DFT results

rhombohedral GeSi₃Sn₄ [R3m, No. 160] ([11̄00], [0001] shear strain component = +2.25%) was studied in r²SCAN (remark: doubtful), where its density of states within about 0.2 eV of the Fermi energy equals 0.166 states/eV per atom.
monoclinic PtRhRu₂ [P2/m, No. 10] was studied in LDA (remark: doubtful: the average over energy may be far from the value at the Fermi level itself, and can even change the other way), where its density of states within about 0.2 eV of the Fermi energy equals 1.180 states/eV per atom.
Within PBEsol, tetragonal Ag₂AlCu₂InZr₂ [P4̄m2, No. 115] is found to have a density of states within about 0.2 eV of the Fermi energy of 0.353 states/eV per atom, a Voigt–Reuss–Hill shear modulus of 37.76 GPa, a modulus of elasticity (Hill average) of 103.3 GPa, a C11 of 198.0 GPa, a C12 of 71.14 GPa and a C13 of 119.9 GPa.
Within PBEsol, trigonal Al₂IrPt₂ [P3̄m1, No. 164] (at 10 gigapascals) is found to have a density of states within about 0.2 eV of the Fermi energy of 0.226 states/eV per atom.
Within HSE06, hexagonal RhRu₇ [P6̄m2, No. 187] is found to have a density of states within about 0.2 eV of the Fermi energy of 0.640 states/eV per atom.
Within PBEsol+SOC, CuNi2Co3 [P4/mmm] (on the lattice of PtNi2Co3) is found to have a density of states within about 0.2 eV of the Fermi energy of 1.339 states/eV per atom, a maximum local spin moment of 1.761 μ_B and a maximum magnitude of the site-projected orbital moment of 0.107 μ_B.
orthorhombic iridium monoboride (IrB) [Pnma, No. 62] was studied in BEEF-vdW (remark: doubtful), where its density of states within about 0.2 eV of the Fermi energy equals 0.119 states/eV per atom and its ΔE relative to P4/nmm equals -29.36 meV per atom.
tetragonal Hf₄InRh [P4/mmm, No. 123] ((001) biaxial strain, ε = -2.4%) was studied in HSE06, where its density of states within about 0.2 eV of the Fermi energy equals 0.393 states/eV per atom, its strain energy Es equals -1.390 meV per atom and its ⟨σ∥⟩ (tension positive) equals -0.490 GPa.
cubic Pd₃Zn [Pm3̄m, No. 221] ((001) biaxial strain, ε = -0.75%) was studied in r²SCAN, where its density of states within about 0.2 eV of the Fermi energy equals 0.983 states/eV per atom, its ⟨vF⟩ equals 3.716 10⁵ m/s, its strain energy Es equals 0.517 meV per atom and its ⟨σ∥⟩ (tension positive) equals -0.743 GPa.
Within PBEsol, tetragonal Au₂MgSn [P4/mmm, No. 123] is found to have a density of states within about 0.2 eV of the Fermi energy of 0.334 states/eV per atom, a C11 of 121.6 GPa, a C12 of 59.54 GPa, a C13 of 91.25 GPa, a C33 of 125.7 GPa and a C44 of 17.77 GPa.
Within r²SCAN, tetragonal LiMg₂Ni [P4/mmm, No. 123] is found to have a density of states within about 0.2 eV of the Fermi energy of 0.558 states/eV per atom, a direction-averaged ωp of 5.791 eV, an unscreened plasma energy in the basal plane of 6.170 eV, a Drude ħω_p (c-axis component) of 4.946 eV, a ρ0λ averaged over transport directions of 9.653 10⁻¹⁶ Ω m² and a ρλ perpendicular to the c-axis of 9.321 10⁻¹⁶ Ω m².
Within PBEsol, YGe3 [Pm-3m] is found to have a density of states within about 0.2 eV of the Fermi energy of 0.510 states/eV per atom, a Voigt–Reuss–Hill shear modulus of 33.04 GPa, a modulus of elasticity (Hill average) of 87.29 GPa, a C11 of 108.5 GPa, a C12 of 67.70 GPa and a C44 of 45.61 GPa.
trigonal As₂Ga₃N₂Sb [P3m1, No. 156] was studied in PBEsol+D3(BJ), where its density of states within about 0.2 eV of the Fermi energy equals 0.213 states/eV per atom.
hexagonal Ga₃IrRh₂Sc₃ [P6̄2m, No. 189] was studied in v2-sregTM (remark: doubtful), where its density of states within about 0.2 eV of the Fermi energy equals 0.616 states/eV per atom.
rhombohedral O₂PbV [R3̄m, No. 166] (uniaxial [11̄00] strain of +1%) was studied in r²SCAN, where its density of states within about 0.2 eV of the Fermi energy equals 0.469 states/eV per atom, its ⟨vF⟩ equals 3.424 10⁵ m/s, its DOS spin polarization near EF equals 84.63 %, its maximum local spin moment equals 1.599 μ_B, its strain energy Es equals -12.46 meV per atom and its uniaxial stress (tension positive) equals -4.383 GPa.
Within BEEF-vdW, Ru2CuAl3 [Amm2] is found to have a density of states within about 0.2 eV of the Fermi energy of 0.482 states/eV per atom.
orthorhombic Al₂CuMo₃ [Amm2, No. 38] was studied in HSE06, where its density of states within about 0.2 eV of the Fermi energy equals 0.570 states/eV per atom.
A15 V3Ge [Pm-3n] was studied in LDA, where its density of states within about 0.2 eV of the Fermi energy equals 1.581 states/eV per atom.
Within HSE06, tetragonal Nb₇Pt [P4/mmm, No. 123] is found to have a density of states within about 0.2 eV of the Fermi energy of 0.563 states/eV per atom, a Voigt–Reuss–Hill shear modulus of 76.47 GPa, a modulus of elasticity (Hill average) of 203.8 GPa, a C11 of 319.2 GPa, a C12 of 150.1 GPa and a C13 of 141.3 GPa.
Within mBEEF, orthorhombic Pd₂V [Immm, No. 71] (uniaxial [001] strain of -2.4%) is found to have a density of states within about 0.2 eV of the Fermi energy of 0.798 states/eV per atom, a ⟨vF⟩ of 4.188 10⁵ m/s, a strain energy Es of 4.753 meV per atom and a uniaxial stress (tension positive) of -3.918 GPa.
Within LAK, ZrSi2 [Cmcm] (+1.5% uniaxial strain along [100]) is found to have a density of states within about 0.2 eV of the Fermi energy of 0.240 states/eV per atom.
CuAl2-type AgIn₂ was studied in LDA, where its density of states within about 0.2 eV of the Fermi energy equals 0.405 states/eV per atom.
Within r²SCAN, orthorhombic NiW₂ [Cmmm, No. 65] is found to have a density of states within about 0.2 eV of the Fermi energy of 0.695 states/eV per atom.
rhombohedral SSc₂Te [R3m, No. 160] (+2% (112̄0) biaxial strain, out-of-plane dimension fixed) was studied in BEEF-vdW (remark: doubtful: the average over energy may be far from the value at the Fermi level itself, and can even change the other way), where its density of states within about 0.2 eV of the Fermi energy equals 0.282 states/eV per atom.